Relaxed structures from a DFT study of interstitial O near the interface of SiO2 on Si0.5Ge0.5(001) strained to Si

They can include metastable forms and reference structures, such as a clean host or a free molecule. Learned potentials proposed many of the starting structures, and made any amorphous part.

A periodic cell (Ge88H12O139Si178), relaxed in HSE06:
417
Lattice="10.8886 10.8886 0 -10.8886 10.8886 0 0.5626 0.159 30.5215" pbc="T T T"
O -8.017 8.154 0.161
O 2.868 8.15 0.155
O -2.518 2.663 0.269
O -2.505 13.549 0.274
Si 1.705 7.068 0.601
Si -6.941 9.31 0.643
Si 3.945 9.305 0.64
Si -6.483 15.029 0.637
Si 4.41 15.03 0.636
Si 1.711 17.959 0.609
Si -9.556 12.093 0.705
Si 1.33 12.091 0.714
Si -1.736 19.982 0.748
Si -3.38 7.331 0.782
Si -1.74 9.091 0.757
Si -3.593 12.415 0.772
Si 7.289 12.413 0.77
Si -3.376 18.219 0.775
Si -1.445 3.771 0.853
Si -1.427 14.651 0.864
Si 2.817 5.39 1.883
Ge 5.628 8.208 1.949
Si 2.824 16.281 1.885
Si -2.577 5.48 2.02
Ge -5.261 8.212 1.954
Ge 0.138 8.211 1.972
Si -8.07 10.862 2.019
Si 2.817 10.854 2.022
Ge -5.169 13.664 2.049
Si -2.567 16.369 2.013
Ge 0.139 19.104 1.97
Si -2.595 10.808 2.128
Si 8.291 10.807 2.121
Ge 5.713 13.658 2.05
Ge 0.115 2.608 2.164
Ge 0.125 13.494 2.183
Ge -6.678 6.763 3.323
Ge 4.209 6.76 3.32
Si 1.538 4.065 3.384
Ge -1.177 6.782 3.442
Si -9.399 9.54 3.429
Si 1.49 9.533 3.434
Ge -6.672 12.272 3.369
Ge 4.212 12.266 3.372
Si 1.546 14.958 3.39
Ge -1.174 17.674 3.44
Si -3.881 4.141 3.471
Si -4.005 9.544 3.483
Si 6.883 9.541 3.479
Si -3.872 15.033 3.469
Ge -1.26 12.145 3.571
Ge 9.624 12.15 3.562
Ge 0.178 5.378 4.845
Si -8.02 8.169 4.75
Si -2.588 8.185 4.802
Si 2.872 8.165 4.755
Si -8.008 13.647 4.797
Si 2.883 13.646 4.802
Ge -5.327 16.314 4.832
Ge 0.181 16.271 4.845
Ge 5.558 16.314 4.835
Si -2.587 19.075 4.8
Si -2.576 2.755 4.856
Ge 0.15 10.794 4.933
Ge -5.353 10.89 4.867
Ge 5.537 10.887 4.867
Si -2.573 13.646 4.857
Ge 0.147 21.688 4.925
Si -1.231 4.063 6.248
Ge -3.919 6.813 6.228
Ge 1.565 6.797 6.217
Si -6.742 9.511 6.209
Si 4.152 9.51 6.214
Ge -9.346 12.259 6.226
Ge -3.93 12.273 6.248
Ge 1.544 12.259 6.231
Ge 6.959 12.27 6.25
Si -6.7 14.974 6.232
Si -1.227 14.955 6.247
Si 4.189 14.974 6.237
Ge -3.917 17.703 6.226
Ge 1.567 17.691 6.216
Si -1.284 9.483 6.272
Si -1.282 20.374 6.269
Si -2.587 5.4 7.62
Si 2.87 5.416 7.65
Ge -5.333 8.208 7.623
Ge 0.137 8.158 7.632
Ge 5.566 8.209 7.628
Si -8.051 10.846 7.627
Si 2.842 10.847 7.632
Si -2.603 10.862 7.647
Si 8.289 10.861 7.649
Ge -5.315 13.657 7.647
Ge 5.576 13.657 7.649
Si -2.584 16.291 7.619
Ge 0.139 19.05 7.63
Ge 0.146 2.736 7.658
Ge 0.146 13.628 7.659
Si 2.869 16.308 7.65
Si 1.536 4.074 9.043
Ge -1.252 6.768 9.031
Si -3.963 9.545 9.034
Si 1.5 9.52 9.03
Si 6.941 9.543 9.044
Ge -6.721 12.25 9.008
Ge 4.173 12.252 9.015
Si -3.911 14.979 9.043
Si 1.536 14.968 9.044
Si 6.978 14.976 9.047
Ge -1.247 17.659 9.03
Si 1.504 20.407 9.032
Ge 4.194 6.815 9.062
Ge -1.27 12.246 9.065
Ge 9.624 12.242 9.069
Ge 4.193 17.702 9.067
Si 2.871 2.743 10.44
Ge 0.14 5.384 10.445
Si -2.624 8.168 10.377
Si 8.289 8.172 10.391
Ge -5.349 10.896 10.438
Ge 5.549 10.896 10.441
Si 2.87 13.638 10.44
Ge 0.141 16.276 10.449
Si 2.833 8.212 10.45
Ge 0.126 10.841 10.457
Si -2.605 13.649 10.473
Si 8.288 13.646 10.474
Ge -5.285 16.308 10.457
Ge 5.601 16.302 10.463
Si 2.833 19.099 10.457
Ge 0.136 21.729 10.461
Si 4.207 4.08 11.842
Ge 1.521 6.784 11.846
Si -1.335 9.496 11.776
Si 9.592 9.488 11.802
Si -6.74 9.584 11.845
Si 4.148 9.586 11.837
Ge -9.337 12.24 11.846
Ge 1.543 12.248 11.835
Si -1.242 4.077 11.871
Ge -3.898 6.812 11.865
Ge -4.004 12.302 11.873
Ge 6.904 12.29 11.88
Si -1.245 14.968 11.87
Si 4.209 14.962 11.854
Ge -3.89 17.704 11.859
Ge 1.527 17.667 11.857
Ge 0.164 2.728 13.243
Si 2.903 5.411 13.239
Ge 0.005 8.125 13.163
Ge -5.334 8.244 13.186
Ge 5.565 8.253 13.171
Si -2.698 10.808 13.156
Si 8.225 10.806 13.167
Ge 0.153 13.614 13.242
Ge 0.054 19.018 13.213
Si -2.562 5.417 13.282
Si -8.033 10.895 13.323
Si 2.845 10.9 13.304
Si -2.559 16.314 13.282
Si 2.905 16.295 13.255
Ge -5.359 13.7 13.37
Ge 5.535 13.679 13.37
Si 1.381 9.478 14.478
Ge 9.603 12.143 14.499
Ge -1.329 12.155 14.48
Si 1.579 4.072 14.627
Ge 4.242 6.868 14.595
Si -4.002 9.541 14.65
Si 6.904 9.539 14.639
Si 1.576 14.947 14.629
Ge 4.246 17.743 14.624
Si 1.454 20.343 14.556
Ge -1.271 6.792 14.75
Si 7 15.036 14.727
Si -3.895 15.059 14.729
Ge -6.742 12.299 14.827
Ge 4.154 12.274 14.829
Ge -1.266 17.679 14.76
Si -0.002 10.746 15.834
Si 2.723 8.199 15.851
Si 10.936 10.735 15.862
Si -2.545 13.569 15.948
Si 8.364 13.557 15.946
Si 2.791 19.065 15.975
Ge 0.243 5.399 16.053
Ge -5.084 5.717 16.113
Ge 5.793 5.744 16.11
Si -2.659 8.246 16.071
Si 8.239 8.254 16.075
Ge 0.238 16.273 16.056
Si 2.994 3.014 16.216
Ge -5.287 10.889 16.164
Ge 5.632 10.862 16.172
Si 2.989 13.879 16.214
O 0.993 11.839 16.532
O 1.07 0.896 16.59
Si -0.819 3.631 17.211
Si 3.779 9.758 17.186
Si -0.844 14.531 17.226
Si 4.209 4.631 17.346
Si 1.82 6.622 17.348
Si -1.485 9.77 17.349
Si 4.214 15.488 17.345
Si -6.914 9.607 17.367
Si 9.426 9.764 17.352
Si -3.6 12.075 17.401
Si 7.314 12.066 17.402
Si 1.814 17.463 17.377
H 2.91 10.877 17.596
Si 0.786 2.027 17.715
O 2.276 2.682 17.706
Si 0.755 12.924 17.709
O 2.257 13.551 17.698
Ge -3.959 7.184 17.776
Ge 6.936 7.194 17.779
O 3.057 5.684 17.874
O -2.496 10.958 17.889
O 8.417 10.951 17.896
O 3.053 16.523 17.893
H -7.829 10.563 18.046
O 4.024 8.854 18.536
H -1.258 4.042 18.556
O -5.896 14.892 18.628
O 5.005 14.861 18.622
H -1.287 14.96 18.561
O 1.075 7.238 18.652
O -0.928 8.974 18.67
O -4.112 12.927 18.695
O 6.8 12.911 18.697
O 1.079 18.077 18.691
O -0.907 19.84 18.662
Si -5.552 8.563 18.903
O 0.306 12.125 19.04
O 0.311 1.257 19.053
Si 5.449 8.436 19.152
O -3.352 4.483 19.413
Si -0.264 7.692 19.414
Si -4.589 14.316 19.373
Si 6.314 14.298 19.371
O -3.36 15.381 19.412
Si -0.264 18.563 19.432
O -1.299 6.434 19.465
O -1.312 17.32 19.505
Si -2.875 6.03 19.654
O -4.952 9.857 19.737
Si -2.891 16.922 19.681
O 6.042 9.799 19.844
O -6.113 7.538 20.06
O 5.136 7.367 20.339
Si 0.053 1.287 20.642
Si 0.047 12.148 20.631
O 0.178 8.167 20.894
O -5.041 14.02 20.878
O 5.845 13.992 20.869
O 0.174 19.064 20.903
O -1.536 12.089 21.017
O 9.36 12.14 21.036
O 0.711 2.651 21.165
O -3.13 6.313 21.244
Si -5.225 10.416 21.237
O -10.182 10.815 21.247
O 0.722 10.801 21.24
O 0.687 13.518 21.166
Si 5.689 10.43 21.301
O -6.206 11.691 21.307
O 4.658 11.669 21.29
O -3.164 17.186 21.273
O 3.267 13.86 21.523
O -7.603 13.856 21.57
Si -6.294 7.682 21.666
Si 4.723 13.228 21.734
O -3.818 10.89 21.842
Si -6.139 13.242 21.76
O 1.665 5.01 21.897
Si 4.743 7.664 21.882
Si 0.073 9.453 21.865
O 7.058 11.006 21.907
O 1.613 15.871 21.934
Si 0.039 20.357 21.859
O 3.073 18.166 22.017
Si 1.81 3.387 22.079
O 3.193 7.274 22.103
O -5.931 9.213 22.068
O -1.504 9.722 22.129
O 9.344 9.741 22.075
Si -2.268 11.147 22.124
Si 8.628 11.19 22.135
Si 1.795 14.249 22.074
O 5.022 9.235 22.179
O -5.327 6.7 22.497
Si -3.84 6.109 22.69
O 5.68 6.762 22.83
Si -3.729 16.999 22.782
Si 2.354 16.983 22.846
Si 2.404 6.082 22.856
O -3.893 4.552 23.148
O -3.805 15.438 23.221
O 0.81 9.154 23.259
O -5.606 13.422 23.277
O 5.225 13.412 23.262
O 0.74 20.074 23.271
O 1.492 2.888 23.578
O 3.509 5.208 23.648
O -2.131 11.839 23.567
O 8.823 11.827 23.597
O 1.528 13.716 23.57
O 3.492 16.157 23.643
O 1.395 6.705 23.942
O -3.117 6.944 23.874
O 1.364 17.629 23.939
O -2.842 17.821 23.854
Si -4.626 14.379 24.141
Si 6.221 14.375 24.1
H 1.952 3.275 24.327
H 1.967 14.124 24.32
Si 0.707 8.073 24.449
Si 0.761 19.023 24.487
O -0.818 7.741 24.78
O 7.231 13.43 24.929
Si -2.761 12.077 25.025
Si 8.124 12.085 25.02
O -3.647 13.426 24.994
O -0.703 18.717 25.042
Si 3.96 5.092 25.182
Si -2.255 7.209 25.217
O -5.513 15.223 25.198
O 5.35 15.219 25.172
Si 3.942 15.995 25.173
Si -2.161 18.119 25.285
O -3.66 10.784 25.446
O 7.219 10.793 25.437
O 1.618 19.658 25.677
O 2.78 4.191 25.841
O 4.077 6.549 25.849
O 1.412 8.657 25.76
O 2.758 15.089 25.82
O 4.079 17.434 25.872
O -2.115 5.809 26.034
O -1.526 12.311 26.039
O 9.331 12.329 26.062
O -2.082 16.703 26.078
O 7.963 8.348 26.18
O -2.895 8.353 26.178
O -5.411 8.803 26.221
O 5.457 8.818 26.217
Si -3.973 9.535 26.436
Si 6.901 9.543 26.428
H 2.868 10.616 26.413
H -7.908 10.693 26.567
O 0.801 2.658 26.674
O 0.8 13.547 26.679
Si -6.301 7.645 26.944
Si 4.573 7.649 26.926
Si 2.178 9.436 26.946
Si -8.632 9.485 26.973
Si 2.072 3.538 27.135
Si 2.067 14.439 27.125
Si -0.692 2.223 27.165
Si -0.691 13.102 27.163
O -1.468 3.61 27.509
Si -1.863 5.186 27.506
O -1.478 14.48 27.52
Si -1.868 16.058 27.542
O -7.581 8.394 27.594
O 3.275 8.385 27.554
O 3.173 13.511 27.839
O -3.956 10.158 27.938
O 6.923 10.165 27.93
O -7.722 13.488 27.854
O -5.562 15.04 27.938
O 5.356 15.037 27.937
O -5.425 6.828 28.042
O 5.447 6.831 28.028
O 1.101 20.801 28.03
O 1.654 4.736 28.121
O 1.111 9.922 28.065
O 1.649 15.64 28.105
O -0.647 6.034 28.193
O -3.228 5.354 28.348
O -5.462 12.344 28.283
O 5.415 12.344 28.284
O -0.669 16.902 28.258
O -0.491 1.168 28.385
O -0.5 12.049 28.385
O -3.25 16.225 28.355
Si -6.279 13.711 28.539
Si 4.613 13.72 28.534
Si -4.833 16.334 28.61
Si 6.078 16.331 28.614
Si -4.697 11.112 29.014
Si 6.183 11.112 29.012
Si 0.618 5.52 29.072
Si 0.157 10.735 29.084
Si 11.057 10.734 29.067
Si 0.627 16.397 29.092
O -0.957 9.726 29.7
O 9.942 9.731 29.693
O 1.45 6.701 29.793
O -5.763 10.215 29.842
O 5.12 10.212 29.838
O 1.458 17.584 29.803
H -3.112 7.252 29.874
H -3.113 18.138 29.869
O -3.605 11.787 29.986
O 7.275 11.786 29.985
O 0.021 4.484 30.142
O -6.452 14.031 30.117
O 4.426 14.045 30.109
H 2.483 2.264 30.239
O 5.777 5.382 30.212
H 2.486 13.134 30.236
O 0.07 15.339 30.164
O 5.803 16.259 30.216
O -9.879 11.176 30.369
O 0.977 11.186 30.396

A periodic cell (Ge88H12O139Si178, charge -1, net moment 1 μB), relaxed in HSE06:
417
Lattice="10.8886 10.8886 0 -10.8886 10.8886 0 0.5626 0.159 30.5215" pbc="T T T"
O -8.023 8.157 0.152
O 2.858 8.157 0.152
O -2.519 2.667 0.275
O -2.514 13.562 0.273
Si 1.69 7.078 0.597
Si -6.951 9.316 0.639
Si 3.933 9.314 0.638
Si 4.404 15.043 0.631
Si -6.489 15.053 0.629
Si 1.7 17.965 0.594
Si -1.745 9.116 0.742
Si -9.572 12.108 0.7
Si 1.324 12.11 0.712
Si -1.743 19.996 0.745
Si -3.378 7.344 0.775
Si -3.604 12.433 0.776
Si 7.281 12.421 0.772
Si -1.438 14.675 0.844
Si -3.381 18.232 0.778
Si -1.448 3.778 0.856
Si 2.812 5.406 1.883
Ge -5.264 8.22 1.949
Ge 5.622 8.22 1.949
Si 2.816 16.29 1.881
Si -2.577 5.491 2.018
Ge 0.13 8.228 1.967
Si -8.088 10.863 2.014
Si 2.805 10.861 2.021
Ge -5.184 13.679 2.047
Ge 5.71 13.673 2.049
Si -2.574 16.38 2.014
Ge 0.134 19.11 1.965
Si -2.601 10.822 2.126
Si 8.289 10.816 2.124
Ge 0.117 2.624 2.171
Ge 0.117 13.518 2.17
Ge -6.677 6.766 3.321
Ge 4.209 6.768 3.324
Si 1.544 4.074 3.39
Ge -1.174 6.79 3.441
Si -9.4 9.536 3.434
Si 1.487 9.537 3.438
Ge -6.68 12.272 3.365
Ge 4.212 12.271 3.368
Si 1.545 14.964 3.391
Ge -1.173 17.677 3.441
Si -3.876 4.145 3.473
Si -4.003 9.548 3.483
Si 6.884 9.546 3.482
Si -3.877 15.038 3.47
Ge -1.259 12.159 3.563
Ge 9.629 12.153 3.564
Ge 0.182 5.387 4.849
Si -8.014 8.168 4.757
Si -2.584 8.189 4.806
Si 2.872 8.17 4.761
Si -8.006 13.648 4.803
Si 2.884 13.647 4.802
Ge -5.328 16.318 4.838
Ge 0.182 16.274 4.849
Ge 5.561 16.315 4.835
Si -2.585 19.076 4.804
Si -2.572 2.758 4.859
Ge 0.147 10.803 4.932
Ge -5.353 10.894 4.868
Ge 5.537 10.892 4.869
Si -2.573 13.65 4.858
Ge 0.149 21.688 4.93
Ge -3.91 6.809 6.229
Ge 1.573 6.798 6.227
Si -6.73 9.508 6.217
Si 4.158 9.51 6.22
Ge -9.34 12.256 6.234
Ge 1.551 12.256 6.236
Si -6.694 14.971 6.24
Si 4.195 14.97 6.238
Ge -3.911 17.701 6.234
Ge 1.573 17.686 6.224
Si -1.223 4.063 6.252
Si -1.277 9.484 6.279
Ge -3.923 12.273 6.253
Ge 6.965 12.269 6.254
Si -1.222 14.952 6.253
Si -1.278 20.371 6.275
Si -2.578 5.397 7.626
Ge -5.314 8.202 7.631
Ge 0.148 8.159 7.644
Ge 5.572 8.206 7.637
Si -8.042 10.841 7.636
Si 2.849 10.844 7.64
Si -2.577 16.286 7.627
Ge 0.145 19.046 7.639
Ge 0.151 2.733 7.665
Si 2.878 5.412 7.661
Si -2.594 10.863 7.656
Si 8.294 10.856 7.656
Ge 0.155 13.623 7.666
Ge -5.306 13.655 7.658
Ge 5.582 13.653 7.656
Si 2.879 16.3 7.657
Ge -1.237 6.76 9.04
Si -3.94 9.536 9.047
Si 1.52 9.511 9.048
Ge -6.706 12.239 9.02
Ge 4.185 12.242 9.025
Ge -1.236 17.648 9.04
Si 1.511 20.401 9.041
Si 1.545 4.065 9.054
Ge 4.208 6.806 9.076
Si 6.949 9.535 9.055
Ge -1.247 12.233 9.08
Ge 9.63 12.235 9.077
Si -3.898 14.972 9.059
Si 1.552 14.954 9.054
Si 6.988 14.97 9.055
Ge 4.207 17.694 9.071
Si -2.583 8.174 10.396
Si 8.293 8.155 10.402
Ge -5.341 10.869 10.449
Ge 0.151 5.373 10.46
Si 2.853 8.201 10.473
Ge 0.157 10.834 10.481
Ge 5.56 10.886 10.455
Si -8.011 13.617 10.45
Si -2.585 13.636 10.483
Si 2.888 13.625 10.458
Si 8.293 13.635 10.486
Ge -5.273 16.298 10.478
Ge 0.16 16.266 10.456
Ge 5.617 16.3 10.471
Si 2.846 19.089 10.461
Ge 0.139 21.719 10.472
Si -1.267 9.468 11.821
Si 9.595 9.472 11.81
Si -1.235 4.063 11.884
Ge -3.88 6.824 11.86
Ge 1.546 6.76 11.864
Si -6.745 9.57 11.866
Si 4.177 9.568 11.866
Ge -9.333 12.226 11.861
Ge 1.584 12.225 11.873
Ge -3.968 12.256 11.866
Ge 6.907 12.284 11.897
Si -6.669 14.942 11.854
Si -1.215 14.951 11.88
Si 4.228 14.955 11.865
Ge -3.877 17.69 11.887
Ge 1.546 17.659 11.864
Ge 0.096 8.115 13.238
Ge -5.317 8.241 13.196
Ge 5.582 8.235 13.219
Si -2.644 10.789 13.171
Si 8.215 10.777 13.175
Ge 0.06 18.997 13.213
Ge 0.159 2.705 13.264
Si -2.542 5.436 13.271
Si 2.916 5.38 13.261
Ge -5.348 13.627 13.343
Ge 0.193 13.608 13.261
Si -2.534 16.285 13.292
Si 2.929 16.294 13.266
Si -8.062 10.862 13.352
Si 2.897 10.88 13.354
Ge 5.548 13.682 13.395
Ge -1.249 12.11 14.501
Ge 9.565 12.123 14.512
Si 1.58 4.043 14.648
Ge 4.273 6.813 14.625
Si 1.523 9.415 14.591
Ge 4.256 17.752 14.643
Si 1.391 20.338 14.604
Si -3.965 9.529 14.651
Si 6.917 9.533 14.693
Si -3.859 14.946 14.676
Si 1.613 14.949 14.653
Si 7.009 15.078 14.713
Ge -1.237 6.767 14.768
Ge -6.736 12.254 14.828
Ge -1.249 17.669 14.77
Ge 4.186 12.277 14.881
Si 0.099 10.712 15.861
Si 10.829 10.711 15.932
Si -2.501 13.509 15.946
Si 8.357 13.599 15.885
Si 2.871 8.142 16.02
Ge -5.062 16.469 16.036
Si 2.776 19.064 15.983
Ge 0.241 5.354 16.092
Ge -5.06 5.738 16.135
Si -2.616 8.241 16.07
Si 8.241 8.212 16.105
Ge 0.257 16.265 16.074
Si 2.985 2.951 16.224
Ge -5.261 10.862 16.166
Ge 5.644 10.873 16.218
Si 3.034 13.894 16.251
O 1.014 0.862 16.599
O 1.115 11.775 16.578
Si -0.865 3.591 17.235
Si -0.803 14.486 17.211
Si 4.241 4.536 17.332
Si -1.417 9.749 17.344
Si 1.855 6.542 17.382
Si -6.913 9.606 17.36
Si -3.559 12.026 17.41
Si 4.258 15.506 17.39
Si 1.828 17.46 17.404
Si 4.122 9.485 17.458
Si 9.319 9.744 17.474
Si 0.754 1.992 17.732
O 2.251 2.629 17.704
Ge 6.997 6.941 17.675
Si 0.813 12.89 17.715
O 2.292 13.564 17.725
Ge -3.927 7.222 17.789
O 3.078 5.568 17.867
O -2.45 10.912 17.89
O 3.08 16.534 17.912
H -7.812 10.588 18.024
O 8.274 10.851 18.101
H 3.165 10.392 18.15
Si 6.82 11.618 18.175
O 7.087 13.223 18.402
H -1.318 4.033 18.563
O -5.829 14.818 18.598
H -1.245 14.892 18.555
O 1.15 7.179 18.701
O -0.832 8.956 18.65
O -4.065 12.853 18.718
O 5.053 14.923 18.68
O 1.1 18.075 18.717
O -0.907 19.799 18.717
Si 5.47 8.209 18.906
Si -5.553 8.572 18.899
O 0.326 12.105 19.038
O 0.313 1.213 19.071
Si -0.192 7.683 19.429
O 5.791 11.287 19.359
Si -4.548 14.244 19.388
Si 6.407 14.352 19.357
O -3.327 4.594 19.517
O -1.25 6.449 19.476
O -3.302 15.28 19.472
O -1.266 17.259 19.525
Si -0.248 18.528 19.477
Si -2.833 6.123 19.696
O -4.956 9.868 19.73
Si -2.845 16.842 19.66
O 4.653 7.186 19.915
O 6.418 9.079 19.881
O -6.123 7.551 20.055
Si 0.097 12.154 20.634
Si 0.023 1.213 20.656
Si 5.701 10.403 20.825
O 5.982 13.853 20.809
O 0.215 8.175 20.909
O -5.061 13.952 20.872
O 9.329 12.011 20.991
O -1.488 12.122 21.027
O 0.196 19.016 20.95
O 0.777 13.512 21.134
O 0.643 2.581 21.219
Si -5.212 10.416 21.236
O 0.752 10.804 21.248
O -3.172 17.183 21.22
O -3.07 6.475 21.277
O -10.162 10.764 21.255
O -6.238 11.653 21.328
O 3.388 13.9 21.445
Si 4.497 7.675 21.467
O 4.707 11.619 21.489
O -7.651 13.828 21.508
O 4.668 9.263 21.551
Si -6.285 7.681 21.666
O 7.052 10.741 21.709
Si -6.192 13.215 21.745
Si 4.814 13.175 21.717
O -3.8 10.926 21.802
O 3.006 7.222 21.933
Si 0.095 9.464 21.87
O 1.681 15.858 21.883
Si 0.077 20.318 21.905
O 1.574 4.926 21.971
Si 1.919 14.238 22.012
O 3.083 18.185 22.038
Si 1.773 3.311 22.097
O -5.877 9.198 22.079
O -1.49 9.738 22.101
Si 8.548 11.061 22.073
Si -2.247 11.164 22.102
O 9.399 9.684 22.182
O -5.324 6.676 22.474
O 5.528 6.885 22.451
Si -3.808 6.183 22.695
Si -3.925 17.084 22.652
Si 2.345 6.067 22.82
Si 2.368 16.968 22.829
O -3.792 4.624 23.141
O -4.027 15.526 23.125
O 5.272 13.542 23.239
O 0.801 9.173 23.282
O -5.701 13.426 23.273
O 0.836 20.044 23.298
O 8.642 11.81 23.503
O 1.66 13.695 23.512
O 1.563 2.764 23.599
O 3.512 5.275 23.618
O -2.13 11.833 23.559
O 3.507 16.163 23.641
O 1.376 6.706 23.942
O -3.16 7.045 23.904
O 1.341 17.562 23.919
O -3.163 17.865 23.856
Si -4.716 14.421 24.087
Si 6.276 14.462 24.08
H 2.15 14.069 24.246
H 1.974 3.22 24.336
Si 0.703 8.076 24.453
Si 0.687 18.935 24.455
O -0.823 7.757 24.793
O -0.85 18.641 24.761
O -3.656 13.496 24.884
O 7.255 13.504 24.939
Si -2.79 12.135 24.987
Si 8.082 12.116 24.967
Si 3.918 5.129 25.16
Si -2.272 7.27 25.233
O -5.579 15.214 25.205
O 5.422 15.329 25.159
Si 3.977 16.029 25.164
Si -2.298 18.134 25.188
O -3.703 10.861 25.45
O 7.169 10.858 25.468
O 2.718 4.243 25.809
O 1.406 8.646 25.773
O 2.828 15.092 25.833
O 4.064 17.483 25.85
O 1.385 19.46 25.798
O 4.063 6.571 25.855
O -2.157 5.862 26.043
O 9.352 12.34 25.955
O -1.564 12.378 26.012
O -2.157 16.744 26.03
O 7.966 8.407 26.143
O -2.882 8.435 26.189
O -5.411 8.841 26.22
O 5.448 8.838 26.221
H -8.086 10.602 26.329
Si -3.984 9.596 26.43
Si 6.884 9.58 26.421
H 2.854 10.627 26.393
O 0.794 13.584 26.647
O 0.785 2.672 26.666
Si -6.313 7.683 26.926
Si 4.562 7.672 26.927
Si -8.736 9.431 26.926
Si 2.17 9.452 26.94
Si -0.722 2.227 27.102
Si 2.047 3.57 27.111
Si -0.703 13.149 27.128
Si 2.072 14.458 27.107
O -1.505 3.614 27.453
Si -1.897 5.192 27.49
O -1.483 14.533 27.482
Si -1.886 16.109 27.491
O -7.6 8.437 27.56
O 3.269 8.413 27.565
O -7.725 13.535 27.819
O -3.968 10.202 27.939
O 6.913 10.17 27.94
O 3.142 13.512 27.86
O -5.546 15.062 27.937
O 5.312 15.055 27.929
O -5.448 6.85 28.028
O 5.434 6.854 28.034
O 1.099 20.834 28.048
O 1.634 4.757 28.113
O 1.101 9.953 28.054
O 1.64 15.661 28.083
O -0.682 6.025 28.2
O -0.668 16.945 28.192
O -3.259 5.348 28.341
O -0.513 12.084 28.346
O 10.338 12.053 28.326
O -5.49 12.368 28.291
O 5.403 12.357 28.283
O -3.246 16.27 28.346
Si -6.292 13.747 28.526
Si 4.591 13.728 28.532
Si 6.046 16.348 28.599
Si -4.83 16.362 28.607
Si 11.019 10.763 29.049
Si -4.717 11.141 29.018
Si 6.172 11.125 29.011
Si 0.595 5.527 29.069
Si 0.143 10.776 29.06
Si 0.607 16.425 29.052
O 9.922 9.746 29.689
O -0.967 9.766 29.689
O 1.423 6.71 29.796
O -5.774 10.231 29.844
O 5.106 10.228 29.843
O 1.443 17.598 29.787
H -3.111 7.252 29.87
H -3.111 18.148 29.872
O -3.627 11.813 29.993
O 7.261 11.798 29.988
O 0.018 4.48 30.141
O 4.429 14.049 30.112
O -6.478 14.072 30.103
O 0.025 15.378 30.125
H 2.498 2.263 30.241
O 5.786 5.401 30.211
O 5.776 16.281 30.203
H 2.5 13.157 30.252
O -9.943 11.241 30.356
O 0.96 11.234 30.373
